Computed values

According to BEEF-vdW, Zr₃IrGa₅ (P6̄2m) (remark: doubtful: it includes the strain energy of another functional's geometry) has a formation energy per atom of -0.62 eV atom⁻¹.
According to HSE06, HfGe₃O₈ (P2) has a theoretical band gap Eg of 4.60 eV.
At the PBEsol level, the (101̄0) facet of cesium hexafluoroplatinate(IV) (P3̄m1) (thickness t = 10.7 Å) shows a surface energy γ of 0.17 J/m2.
According to PET-MAD-S 1.6 (machine-learned potential), the (110) facet of Sc₈PdCu₂ (C2/m) (thickness t = 8.9 Å) has a surface energy γ of 1.58 J/m2.
According to HSE06, Mg₃YPd₄ (P4/mmm) has a mean density of states in a window of roughly ±0.4 eV centred on EF of 0.305 states/eV per atom.
According to r2SCAN, TiV₂Sn (P4₂/mmc) has a formation energy per atom of -0.14 eV atom⁻¹.
According to HSE06, Pd substituting for Cu in Ba2CuO3 (Immm) (1 in 5) (remark: doubtful: it includes the strain energy of another functional's geometry) has a substitution energy E_sub of -0.82 eV.
According to LDA, a thin (010)-oriented layer of TiPt₂ (about 8 Å thick, with silver in place of the outermost platinum) has a mean density of states in a window of roughly ±0.2 eV centred on EF of 1.000 states/eV per atom, a spin polarization around the Fermi energy of 1.57 % and a largest local spin magnetic moment μ_spin of 0.337 μB.